DFT results

intermetallic Hf2FeCo6 [C2/m], (010)-plane biaxial strain: +3% | DFT (r2SCAN) | total magnetic moment per atom: 1.18 μB/atom
FeCo3Au3 [Cm], +3% uniaxial strain along [100] | hybrid DFT (HSE06) (remark: doubtful: the cells may be in different spin or electronic states, so their differences needn't come from the stated change) | total magnetic moment per atom: 1.35 μB/atom
lithium cobalt chloride LiCoCl3 [Cmc2_1], in the ferromagnetic phase | HSE06+D3(BJ) | total magnetic moment per atom: 0.60 μB/atom
thallium manganese bromide TlMnBr3 [Pm-3m] | DFT (PBEsol) | total magnetic moment per atom: 0.00 μB/atom
rubidium chromium sulfide RbCr5S8 [C2/m], +1.5% biaxial (001) strain at constant perpendicular cell length | AM05 | total magnetic moment per atom: 1.07 μB/atom
intermetallic FeIr3 [Pm-3m], +1.6% [001] uniaxial strain, lateral dimensions fixed | PBEsol+SOC | total magnetic moment per atom: 0.00 μB/atom
iron [Fm-3m], ferromagnetic alignment | PBEsol+SOC | total magnetic moment per atom: 0.00 μB/atom; vs lab value: Fe (α, bcc, Im-3m): saturation moment per atom 2.21 μB
intermetallic TiAg8 [I4/mmm] | PBEsol+SOC | total magnetic moment per atom: 0.14 μB/atom